Crystal	Symmetry	System	Functional	Remark	Result
CoPt4Cu3	I4/mmm	-	SOGGA	-	net moment 0.0 μB/atom
Zn2MoO4	C2/c, no. 15	-	MACE-MPA-0 (machine-learned potential)	-	lowest optical phonon at the zone centre (negative if imaginary) 12.58 cm⁻¹
In4NPAs2	P3m1	at 1 GPa	r2SCAN	-	lattice constant a 4.067 Å; lattice constant c 13.42 Å; density 5.651 g/cm³; mean distance to the nearest neighbour 2.429 Å; shortest distance from P to its first shell of neighbours 2.515 Å; longest distance from P to its first shell of neighbours 2.542 Å
CsCl-type CoSi	Pm-3m	-	r2SCAN+SOC	doubtful: the average over energy may be far from the value at the Fermi level itself, and can even change the other way	density of states within about 0.2 eV of the Fermi level 0.536 states/eV per atom